With r2SCAN meta-GGA, we obtain for Mg2PtZn6 (P-3m1) a density of states at the Fermi level with spin-orbit coupling of 0.32 per eV per atom and a cohesive energy Ec including the spin-orbit interaction of 2.18 eV atom⁻¹. With r2SCAN meta-GGA, we obtain for LiBa2Ag4Al5 (Amm2) a resistivity × MFP, worst axis of 30.3 ×10⁻¹⁶ Ω m². With r2SCAN meta-GGA, we obtain for Ba3Hf2ZrO9 (P-3m1) an effective mass of holes in the a–b plane of 2.1 m₀ and an effective mass of holes in the c direction of 2.1 m₀. With HSE06 hybrid DFT, we obtain for Y4InN3 (P63/mmc) a calculated band gap of 0.00 eV.